Relaxed structures from a DFT study of interstitial N near the interface of amorphous HfO2 on amorphous InGaZn4O7

They can include metastable forms and reference structures, such as a clean host or a free molecule. Learned potentials proposed many of the starting structures, and made any amorphous part.

A periodic cell (Ga11Hf40In11NO157Zn44, charge +5), relaxed in HSE06:
264
Lattice="11 0 0 0 11 0 0 0 26.5684" pbc="T T T"
O 4.527 8.721 0.29
O 0.149 7.272 0.648
O 3.018 6.546 0.677
In 1.442 2.415 0.905
Zn 1.943 8.206 0.927
O 6.559 8.588 0.904
O 9.448 9.522 0.935
Zn 10.928 10.828 0.983
Zn 7.696 6.524 1.111
N 5.378 8.379 1.16
O 6.187 5.384 1.278
O 1.762 10.012 1.3
O 5.301 0.034 1.353
Zn 5.136 1.928 1.363
O 1.355 4.428 1.422
In 7.66 10.613 1.648
Zn 4.318 5.499 1.886
O 10.761 1.534 2.069
Zn 3.372 10.816 2.094
O 4.994 7.865 2.197
Zn 10.073 8.034 2.253
O 2.684 1.69 2.462
O 5.025 3.473 2.473
O 8.798 3.978 2.748
Zn 6.828 4.197 2.747
O 8.513 7.036 2.706
O 7.643 1.297 2.856
Ga 9.233 2.243 2.977
Zn 1.425 5.161 3.154
O 3.389 5.539 3.609
O 7.072 9.736 3.567
Zn 0.979 1.743 3.691
O 0.108 6.398 3.771
In 3.625 3.139 3.879
O 4.143 10.295 3.908
Zn 5.467 8.803 4.018
O 10.325 9.115 3.971
Zn 6.123 0.47 4.194
In 8.994 5.623 4.162
O 1.663 3.487 4.366
O 10.062 1.808 4.622
O 6.996 4.854 4.599
O 2.246 8.26 4.57
Ga 0.44 7.865 4.817
Zn 8.369 8.838 4.767
Zn 10.29 10.884 4.844
O 5.057 2.059 4.968
Ga 3.352 6.768 5.007
O 1.4 0.26 5.073
Ga 2.813 9.964 5.142
O 5.031 7.511 5.388
Zn 6.394 3.353 5.593
O 8.22 7.154 5.675
Zn 0.933 4.626 5.861
O 9.961 4.901 5.908
Zn 6.512 6.136 6.101
O 8.941 10.289 6.114
Zn 9.591 2.989 6.218
O 6.097 10.811 6.186
O 2.362 5.91 6.319
Ga 1.251 1.355 6.632
O 0.081 7.834 6.602
Zn 4.733 1.18 6.716
O 7.785 2.349 6.708
O 3.43 9.62 6.84
Ga 7.718 0.439 6.918
O 0.524 2.998 6.934
O 5.361 4.593 6.886
Zn 5.313 9.026 6.917
O 2.907 1.15 7.37
In 9.42 6.555 7.353
Zn 10.337 9.523 7.491
O 0.049 0.373 7.616
Zn 3.697 5.202 7.651
O 7.673 5.473 8.014
Zn 1.582 7.317 8.002
O 5.279 1.996 8.428
O 6.218 8.205 8.353
Ga 2.678 10.42 8.448
In 6.56 3.67 8.476
O 7.641 0.18 8.704
Zn 0.694 3.923 8.732
O 10.945 5.757 8.665
O 1.316 9.161 8.741
O 3.346 6.843 8.823
O 9.368 8.357 8.757
O 2.641 4.111 8.973
Zn 3.348 2.304 9.168
Ga 0.237 0.973 9.372
Zn 5.746 0.515 9.608
In 6.792 6.474 9.623
O 4.183 10.204 9.592
Zn 4.55 8.255 9.678
O 2.034 0.757 9.753
O 10.697 2.645 9.768
In 7.734 9.342 9.834
O 5.375 4.929 10.016
O 10.065 10.966 10.315
Zn 8.285 1.368 10.406
O 7.39 3.139 10.401
Ga 10.377 6.004 10.421
In 10.955 9.06 10.404
In 3.333 5.515 10.503
O 8.532 6.143 10.818
O 6.275 8.066 10.879
O 4.093 2.098 10.998
O 0.622 7.206 10.986
O 6.948 0.028 11.078
Zn 5.604 3.336 11.377
In 3.341 0.025 11.51
O 9.032 8.923 11.505
Zn 8.522 4.301 11.588
O 10.539 4.615 11.642
O 3.804 7.323 11.567
Zn 10.808 2.665 11.733
O 1.57 9.893 11.899
Zn 2.097 8.039 12.116
O 2.434 4.704 12.182
Zn 9.425 10.708 12.242
O 9.12 1.669 12.27
Zn 2.8 2.704 12.411
Zn 8.336 7.419 12.506
Ga 5.223 8.046 12.564
O 4.753 9.83 12.573
Zn 6.413 10.851 12.928
O 1.056 1.898 12.953
Zn 0.593 5.494 13.078
O 5.173 4.019 13.17
O 3.747 1.009 13.417
O 6.568 7.045 13.37
O 8.238 4.155 13.513
O 1.457 7.18 13.706
Zn 1.055 10.918 13.685
O 6.585 1.66 13.777
Ga 8.306 2.331 13.836
Zn 3.53 4.996 13.802
O 9.598 6.696 13.843
Zn 6.542 5.116 13.909
O 10.221 10.028 13.862
Zn 10.775 8.172 14.272
O 7.176 9.61 14.253
O 2.968 3.186 14.464
O 10.952 4.316 14.619
O 4.519 8.172 14.602
Zn 4.086 10.299 14.556
Hf 4.843 2.234 14.676
O 2.212 9.77 14.866
Hf 1.117 2.709 14.972
O 9.33 1.575 15.161
Hf 9.301 5.306 15.318
Hf 8.748 10.357 15.343
Hf 2.582 7.751 15.374
O 3.077 5.788 15.484
Hf 6.523 7.864 15.473
O 0.971 0.878 15.589
O 7.281 5.924 15.57
O 4.78 0.688 15.988
O 5.104 3.799 16.028
O 0.643 7.986 16.106
O 8.477 8.372 16.076
O 8.207 3.81 16.207
O 7.548 0.491 16.524
O 10.241 10.038 16.609
O 1.798 3.32 16.811
Hf 1.312 10.296 16.835
O 5.855 9.117 16.949
O 5.406 6.59 16.983
Hf 3.373 4.605 17.113
O 9.825 6.056 17.131
Hf 8.748 2.102 17.167
O 2.905 8.773 17.157
Hf 6.581 4.739 17.311
Hf 10.084 8.079 17.404
Hf 5.857 0.063 17.622
O 10.248 3.522 18.034
O 1.94 0.698 18.08
Hf 4.479 7.947 18.132
O 10.142 1.06 18.287
O 7.242 2.869 18.28
O 2.978 6.226 18.294
Hf 0.908 2.304 18.486
O 4.888 4.269 18.482
O 0.311 9.416 18.625
O 7.67 5.863 18.742
O 8.742 8.67 18.892
O 7.483 0.264 18.987
O 4.754 9.875 18.953
Hf 9.55 5.09 19.131
O 5.085 1.493 19.2
O 2.332 3.793 19.195
O 0.341 6.906 19.377
Hf 9.363 10.616 19.517
O 5.595 7.393 19.811
Hf 4.18 3.218 20.045
Hf 1.897 5.718 19.985
Hf 7.191 1.982 20.22
Hf 7.644 7.591 20.155
O 8.624 3.638 20.343
Hf 1.046 8.759 20.333
O 0.623 2.008 20.518
Hf 4.349 10.967 20.531
O 2.758 7.588 20.609
O 2.398 10.289 20.588
O 10.944 4.678 20.691
O 8.953 1.117 20.816
O 9.007 6.393 20.864
O 10.879 10.345 21.038
O 5.896 3.408 21.08
O 3.59 5.046 21.131
O 3.326 1.657 21.194
O 8.389 9.514 21.297
O 6.168 0.51 21.398
Hf 9.975 2.725 21.518
Hf 4.679 7.405 21.624
Hf 1.56 0.711 21.793
O 4.75 9.425 21.872
O 6.752 7.923 22.086
O 10.905 8.018 22.121
Hf 10.258 5.865 22.325
O 1.372 6.011 22.336
Hf 6.716 9.973 22.523
O 7.895 2.571 22.67
O 5.69 5.931 22.744
Hf 9.901 9.923 22.831
O 10.808 1.155 22.941
Hf 6.536 4.106 22.878
Hf 2.98 4.813 23.048
O 1.813 3.34 23.061
O 10.31 3.946 23.149
O 1.592 9.767 23.057
O 8.278 5.552 23.373
O 3.488 7.228 23.351
Hf 1.466 7.782 23.481
O 8.251 10.909 23.528
O 4.613 3.601 23.59
O 2.267 1.042 23.791
O 8.795 8.358 23.887
Hf 7.121 7.11 24.052
O 5.671 0.887 24.264
Hf 7.793 1.592 24.534
Hf 0.468 2.535 24.461
O 6.041 9.025 24.458
O 0.037 6.805 24.627
Hf 3.863 2.082 24.717
Zn 9.078 4.245 24.811
O 10.814 9.664 24.798
O 7.137 3.632 24.891
O 2.532 5.615 24.938
Hf 1.792 10.522 25.033
O 9.513 2.181 25.113
O 5.636 6.299 25.347
O 2.32 8.504 25.342
Hf 3.853 7.076 25.392
O 2.229 2.958 25.644
O 3.629 0.153 25.743
O 10.849 4.217 25.704
Hf 9.822 8.144 25.669
Hf 5.57 10.544 25.736
O 8.245 6.913 25.914
O 0.708 0.923 26.059
Zn 5.907 4.429 26.147
O 7.348 0.348 26.26
O 4.869 2.793 26.291
Hf 1.054 5.572 26.355

A periodic cell (Ga11Hf40In11NO157Zn44, charge +4, net moment 1 μB), relaxed in HSE06:
264
Lattice="11 0 0 0 11 0 0 0 26.5684" pbc="T T T"
O 4.465 8.741 0.219
O 0.146 7.277 0.629
O 2.98 6.556 0.656
In 1.465 2.419 0.89
Zn 1.963 8.234 0.911
O 6.571 8.635 0.856
O 9.451 9.507 0.924
N 5.363 8.211 1.037
Zn 10.912 10.836 0.974
Zn 7.606 6.663 1.105
O 6.182 5.396 1.288
O 1.743 10.029 1.306
O 5.291 0.012 1.371
Zn 5.26 1.901 1.371
O 1.339 4.428 1.409
In 7.613 10.526 1.663
Zn 4.377 5.766 1.932
O 10.776 1.536 2.058
Zn 3.385 10.809 2.071
O 4.935 7.856 2.203
Zn 10.076 8.034 2.239
O 2.68 1.693 2.456
O 5.149 3.38 2.52
Zn 6.87 4.215 2.728
O 8.514 7.049 2.708
O 7.661 1.26 2.816
O 8.826 3.966 2.758
Ga 9.231 2.217 2.949
Zn 1.447 5.161 3.136
O 3.41 5.545 3.607
O 7.063 9.74 3.62
Zn 0.992 1.749 3.681
In 3.655 3.143 3.821
O 0.13 6.4 3.765
Zn 5.428 8.774 3.884
O 4.146 10.333 3.923
O 10.324 9.113 3.972
In 9.016 5.625 4.144
Zn 6.069 0.443 4.21
O 1.694 3.494 4.354
O 10.067 1.805 4.61
O 7.02 4.864 4.598
O 2.255 8.268 4.572
Ga 0.449 7.871 4.809
Zn 8.358 8.836 4.775
Zn 10.284 10.885 4.825
O 5.047 2.063 4.996
Ga 3.364 6.777 5.007
O 1.4 0.261 5.077
Ga 2.824 9.975 5.145
O 5.04 7.528 5.37
Zn 6.388 3.361 5.565
O 8.235 7.154 5.686
Zn 0.956 4.62 5.843
O 9.983 4.905 5.897
Zn 6.511 6.154 6.06
O 8.949 10.3 6.122
Zn 9.595 2.995 6.19
O 6.096 10.823 6.222
O 2.374 5.918 6.322
Ga 1.254 1.35 6.63
O 0.094 7.84 6.6
Zn 4.731 1.194 6.73
O 7.79 2.365 6.714
O 3.43 9.612 6.846
Ga 7.723 0.451 6.921
O 0.532 2.997 6.925
O 5.385 4.615 6.886
Zn 5.332 9.024 6.876
In 9.435 6.546 7.347
O 2.906 1.147 7.385
Zn 10.332 9.527 7.479
O 0.065 0.368 7.63
Zn 3.715 5.203 7.648
O 7.709 5.461 8.039
Zn 1.611 7.337 7.971
O 6.228 8.214 8.344
O 5.284 2.01 8.442
In 6.59 3.667 8.458
Ga 2.687 10.422 8.45
O 7.657 0.194 8.712
Zn 0.699 3.923 8.719
O 10.944 5.751 8.672
O 3.359 6.846 8.822
O 9.379 8.365 8.76
O 1.334 9.156 8.755
O 2.648 4.116 8.969
Zn 3.351 2.309 9.175
Ga 0.25 0.971 9.381
Zn 5.751 0.521 9.606
In 6.796 6.473 9.614
O 4.191 10.209 9.597
Zn 4.56 8.261 9.657
O 2.044 0.757 9.769
O 10.713 2.646 9.769
In 7.73 9.343 9.827
O 5.379 4.933 10.016
O 10.078 10.969 10.328
Zn 8.286 1.367 10.41
O 7.394 3.14 10.403
Ga 10.373 5.998 10.422
In 10.948 9.052 10.393
In 3.338 5.519 10.502
O 8.53 6.147 10.828
O 6.269 8.064 10.871
O 4.093 2.106 11.008
O 0.607 7.205 11.003
O 6.945 0.027 11.08
Zn 5.603 3.347 11.37
In 3.343 0.024 11.514
O 9.023 8.927 11.504
Zn 8.516 4.302 11.592
O 10.534 4.613 11.649
O 3.799 7.321 11.574
Zn 10.806 2.665 11.734
O 1.571 9.894 11.907
Zn 2.093 8.039 12.118
O 2.433 4.708 12.18
Zn 9.429 10.706 12.245
O 9.119 1.668 12.276
Zn 2.796 2.705 12.412
Zn 8.338 7.42 12.508
Ga 5.224 8.045 12.557
O 4.756 9.828 12.576
Zn 6.413 10.852 12.931
O 1.054 1.899 12.955
Zn 0.588 5.498 13.08
O 5.171 4.023 13.171
O 3.747 1.004 13.423
O 6.567 7.05 13.371
O 8.233 4.156 13.517
O 1.457 7.18 13.711
Zn 1.056 10.915 13.687
O 6.583 1.661 13.783
Ga 8.305 2.331 13.842
Zn 3.525 4.997 13.805
O 9.596 6.697 13.849
Zn 6.537 5.12 13.913
O 10.219 10.026 13.867
Zn 10.775 8.171 14.282
O 7.175 9.613 14.259
O 2.964 3.184 14.459
O 10.947 4.316 14.622
O 4.519 8.174 14.61
Zn 4.086 10.297 14.561
Hf 4.839 2.237 14.681
O 2.212 9.768 14.871
Hf 1.114 2.709 14.976
O 9.329 1.576 15.167
Hf 9.296 5.306 15.323
Hf 2.584 7.75 15.38
Hf 8.748 10.356 15.351
O 3.073 5.785 15.491
Hf 6.521 7.868 15.479
O 0.972 0.877 15.588
O 7.277 5.926 15.574
O 4.779 0.691 15.993
O 5.096 3.799 16.033
O 0.644 7.979 16.111
O 8.477 8.372 16.082
O 8.2 3.809 16.21
O 7.547 0.49 16.53
O 10.246 10.032 16.61
O 1.794 3.322 16.811
Hf 1.313 10.296 16.841
O 5.401 6.591 16.987
O 5.855 9.119 16.956
Hf 3.366 4.612 17.129
O 9.821 6.055 17.132
Hf 8.741 2.104 17.178
O 2.905 8.774 17.161
Hf 6.579 4.74 17.322
Hf 10.089 8.075 17.417
Hf 5.854 0.068 17.632
O 10.242 3.523 18.039
O 1.936 0.703 18.08
Hf 4.477 7.945 18.142
O 10.137 1.057 18.287
O 7.237 2.871 18.288
O 2.976 6.231 18.309
Hf 0.9 2.308 18.492
O 4.884 4.27 18.488
O 0.317 9.415 18.626
O 7.667 5.859 18.742
O 8.744 8.672 18.895
O 7.477 0.268 18.992
O 4.745 9.88 18.954
Hf 9.542 5.094 19.143
O 5.082 1.495 19.203
O 2.325 3.8 19.194
O 0.331 6.904 19.368
Hf 9.354 10.617 19.528
O 5.597 7.401 19.814
Hf 1.88 5.714 20.01
Hf 4.175 3.222 20.057
Hf 7.184 1.983 20.239
Hf 7.643 7.612 20.18
O 8.622 3.638 20.349
Hf 1.041 8.762 20.342
O 0.614 2.01 20.516
Hf 4.344 10.968 20.537
O 2.747 7.587 20.619
O 2.391 10.293 20.591
O 10.937 4.683 20.699
O 8.949 1.119 20.821
O 8.999 6.396 20.873
O 10.868 10.346 21.038
O 5.89 3.411 21.083
O 3.576 5.037 21.147
O 3.318 1.661 21.186
O 8.37 9.512 21.293
O 6.158 0.51 21.405
Hf 9.97 2.727 21.53
Hf 4.675 7.398 21.634
Hf 1.553 0.717 21.8
O 4.742 9.426 21.869
O 6.741 7.927 22.095
O 10.905 8.012 22.11
Hf 10.245 5.871 22.35
O 1.372 6.003 22.331
Hf 6.694 9.977 22.552
O 7.874 2.558 22.671
O 5.686 5.92 22.727
Hf 9.899 9.914 22.84
O 10.806 1.159 22.942
Hf 6.53 4.096 22.897
O 1.775 3.329 23.024
O 1.56 9.767 23.05
Hf 2.962 4.783 23.07
O 10.291 3.949 23.155
O 8.265 5.537 23.371
O 3.499 7.261 23.355
Hf 1.472 7.77 23.478
O 8.254 10.907 23.529
O 4.601 3.571 23.588
O 2.283 1.035 23.78
O 8.793 8.348 23.871
Hf 7.114 7.1 24.059
O 5.672 0.815 24.264
O 6.038 8.99 24.45
Hf 0.468 2.537 24.465
Hf 7.772 1.569 24.562
O 0.016 6.796 24.597
Hf 3.901 2.034 24.736
Zn 9.069 4.232 24.829
O 10.787 9.678 24.801
O 7.127 3.617 24.904
O 2.515 5.65 24.916
Hf 1.782 10.521 25.024
O 9.503 2.174 25.108
O 5.62 6.257 25.32
O 2.271 8.503 25.324
Hf 3.873 7.117 25.4
O 2.255 2.954 25.619
O 3.624 0.131 25.742
O 10.863 4.209 25.694
Hf 9.814 8.137 25.668
Hf 5.563 10.473 25.794
O 8.25 6.891 25.895
O 0.71 0.934 26.046
Zn 5.895 4.42 26.178
O 7.332 0.337 26.271
O 4.901 2.753 26.3
Hf 1.058 5.586 26.35

A periodic cell (Ga11Hf40In11NO157Zn44, charge +3), relaxed in HSE06:
264
Lattice="11 0 0 0 11 0 0 0 26.5684" pbc="T T T"
O 4.279 8.923 0.363
O 2.998 6.575 0.65
O 0.165 7.292 0.629
O 6.468 8.689 0.76
In 1.427 2.45 0.899
N 5.242 8.052 0.863
Zn 2.017 8.265 0.914
O 9.432 9.496 0.925
Zn 10.872 10.849 0.945
Zn 7.495 6.799 1.103
O 6.218 5.369 1.225
O 1.707 10.066 1.254
O 5.279 0.084 1.44
Zn 5.278 1.953 1.373
O 1.37 4.458 1.4
In 7.562 10.472 1.677
Zn 4.4 5.764 1.923
Zn 3.362 10.827 2.038
O 10.747 1.539 2.054
O 4.95 7.734 2.15
Zn 10.07 8.019 2.222
O 2.643 1.705 2.465
O 5.095 3.453 2.48
Zn 6.868 4.235 2.678
O 8.481 7.078 2.711
O 7.642 1.238 2.813
O 8.819 3.953 2.766
Ga 9.201 2.199 2.947
Zn 1.434 5.178 3.125
O 3.389 5.533 3.618
O 7.021 9.726 3.634
Zn 0.969 1.744 3.677
Zn 5.358 8.755 3.723
In 3.621 3.164 3.8
O 0.102 6.402 3.761
O 4.108 10.338 3.91
O 10.294 9.11 3.969
In 8.996 5.626 4.12
Zn 6.011 0.422 4.184
O 1.657 3.498 4.353
O 10.044 1.795 4.613
O 6.992 4.867 4.56
O 2.221 8.268 4.57
Zn 8.32 8.811 4.749
Ga 0.418 7.874 4.806
Zn 10.25 10.877 4.814
O 5.02 2.084 4.974
Ga 3.339 6.782 4.993
O 1.373 0.255 5.078
Ga 2.802 9.973 5.138
O 5.012 7.552 5.326
Zn 6.37 3.37 5.543
O 8.2 7.141 5.691
Zn 0.939 4.622 5.834
O 9.962 4.905 5.885
Zn 6.449 6.185 5.963
O 8.919 10.292 6.119
Zn 9.577 2.996 6.177
O 6.065 10.84 6.218
O 2.355 5.929 6.328
Ga 1.231 1.348 6.622
O 0.062 7.838 6.598
Zn 4.707 1.213 6.709
O 7.768 2.371 6.705
Zn 5.324 9.021 6.828
O 3.412 9.609 6.84
Ga 7.696 0.453 6.907
O 0.511 2.996 6.926
O 5.398 4.652 6.879
In 9.415 6.53 7.338
O 2.887 1.151 7.378
Zn 10.295 9.527 7.467
O 0.052 0.359 7.632
Zn 3.715 5.215 7.641
Zn 1.594 7.326 7.963
O 7.757 5.421 8.103
O 6.209 8.209 8.32
O 5.27 2.022 8.428
In 6.595 3.664 8.446
Ga 2.676 10.417 8.441
O 7.643 0.197 8.703
Zn 0.696 3.927 8.713
O 10.945 5.76 8.672
O 3.349 6.846 8.825
O 9.362 8.365 8.765
O 1.329 9.145 8.757
O 2.647 4.119 8.961
Zn 3.339 2.308 9.17
Ga 0.244 0.97 9.378
Zn 5.741 0.524 9.585
In 6.797 6.472 9.607
Zn 4.559 8.261 9.628
O 4.185 10.21 9.591
O 2.038 0.751 9.764
O 10.719 2.647 9.771
In 7.718 9.347 9.826
O 5.375 4.933 10.015
O 10.072 10.97 10.328
Zn 8.273 1.361 10.418
O 7.386 3.134 10.406
Ga 10.364 5.998 10.422
In 10.937 9.049 10.383
In 3.339 5.517 10.502
O 8.527 6.155 10.844
O 6.256 8.064 10.854
O 4.085 2.106 11.003
O 0.589 7.208 11.019
O 6.925 0.029 11.072
Zn 5.596 3.348 11.367
In 3.347 0.018 11.51
O 9.012 8.934 11.507
Zn 8.507 4.302 11.587
O 10.529 4.611 11.647
O 3.793 7.314 11.583
Zn 10.802 2.664 11.736
O 1.574 9.893 11.909
Zn 2.088 8.037 12.123
O 2.43 4.704 12.18
O 9.115 1.661 12.278
Zn 9.443 10.704 12.252
Zn 2.789 2.699 12.413
Zn 8.347 7.421 12.517
Ga 5.224 8.038 12.553
O 4.76 9.822 12.579
Zn 6.417 10.849 12.932
O 1.046 1.895 12.958
Zn 0.583 5.498 13.081
O 5.169 4.024 13.172
O 3.745 0.999 13.418
O 6.572 7.048 13.366
O 8.232 4.152 13.511
O 1.467 7.172 13.721
Zn 1.069 10.91 13.695
O 6.585 1.659 13.786
Ga 8.307 2.331 13.847
Zn 3.518 4.991 13.813
Zn 6.54 5.117 13.914
O 9.606 6.698 13.856
O 10.23 10.018 13.87
Zn 10.791 8.166 14.296
O 7.186 9.609 14.258
O 2.956 3.175 14.453
O 10.947 4.313 14.623
O 4.528 8.165 14.614
Zn 4.093 10.293 14.563
Hf 4.837 2.236 14.683
O 2.222 9.758 14.877
Hf 1.111 2.704 14.985
O 9.347 1.574 15.161
Hf 9.302 5.308 15.336
Hf 2.598 7.742 15.396
Hf 8.758 10.348 15.355
O 3.073 5.775 15.504
Hf 6.522 7.863 15.489
O 0.988 0.866 15.588
O 7.281 5.922 15.573
O 4.787 0.682 15.986
O 5.081 3.785 16.034
O 0.658 7.978 16.124
O 8.484 8.37 16.09
O 8.211 3.8 16.201
O 7.559 0.488 16.522
O 10.258 10.028 16.613
O 1.793 3.319 16.817
Hf 1.326 10.292 16.856
O 5.408 6.59 16.993
O 5.866 9.117 16.959
O 9.842 6.06 17.133
Hf 8.757 2.1 17.175
Hf 3.369 4.607 17.153
O 2.923 8.767 17.169
Hf 6.592 4.731 17.334
Hf 10.097 8.075 17.428
Hf 5.864 0.067 17.635
O 10.242 3.524 18.049
O 1.94 0.71 18.084
Hf 4.494 7.936 18.165
O 10.15 1.054 18.288
O 7.243 2.842 18.276
O 3.002 6.228 18.332
Hf 0.901 2.313 18.509
O 4.894 4.258 18.497
O 0.326 9.416 18.637
O 7.676 5.79 18.712
O 8.764 8.664 18.915
O 4.731 9.89 18.937
O 7.487 0.246 18.987
O 5.086 1.495 19.197
O 2.333 3.802 19.2
Hf 9.53 5.097 19.159
O 0.356 6.908 19.394
Hf 9.371 10.612 19.538
O 5.672 7.478 19.833
Hf 4.188 3.226 20.082
Hf 1.897 5.699 20.054
Hf 7.197 1.975 20.227
Hf 7.682 7.726 20.307
O 8.623 3.636 20.358
Hf 1.048 8.74 20.358
O 0.62 2.013 20.531
Hf 4.332 10.975 20.52
O 2.782 7.595 20.613
O 2.386 10.285 20.577
O 10.944 4.689 20.715
O 8.961 1.115 20.809
O 8.998 6.411 20.894
O 5.911 3.38 21.088
O 3.606 5.033 21.144
O 10.871 10.328 21.059
O 3.311 1.655 21.192
O 8.373 9.515 21.303
O 6.165 0.507 21.38
Hf 9.965 2.719 21.557
Hf 4.696 7.44 21.64
Hf 1.544 0.687 21.801
O 4.701 9.48 21.894
O 10.935 7.987 22.135
O 6.709 8.036 22.204
O 1.433 5.995 22.326
Hf 10.287 5.876 22.363
O 5.755 5.905 22.583
O 7.916 2.537 22.671
Hf 6.577 10.096 22.683
O 10.825 1.192 22.934
Hf 6.603 4.093 22.889
Hf 9.886 9.879 22.863
Hf 3.119 4.87 23.126
O 1.562 9.749 23.07
O 1.931 3.406 23.165
O 10.357 3.946 23.165
O 8.308 5.533 23.383
O 3.58 7.282 23.359
Hf 1.544 7.739 23.508
O 8.276 10.904 23.548
O 4.698 3.562 23.593
O 2.255 1.032 23.778
O 8.789 8.345 23.889
Hf 7.112 7.074 24.065
O 5.734 0.593 24.167
Hf 0.533 2.549 24.464
Hf 7.793 1.551 24.619
O 0.033 6.785 24.599
O 5.812 8.817 24.605
Hf 3.883 2.039 24.703
O 10.766 9.698 24.832
O 7.208 3.6 24.891
Zn 9.138 4.215 24.851
O 2.579 5.776 24.913
Hf 1.772 10.513 25.046
O 9.538 2.159 25.104
O 5.601 6.091 25.164
O 2.271 8.507 25.321
Hf 4.048 7.273 25.485
O 3.629 0.165 25.718
O 2.348 2.937 25.673
O 10.954 4.191 25.706
Hf 9.816 8.126 25.683
O 8.237 6.904 25.9
Hf 5.525 10.426 25.897
O 0.717 0.967 26.044
Zn 5.93 4.38 26.138
O 5.056 2.629 26.201
O 7.32 0.321 26.29
Hf 1.131 5.64 26.33
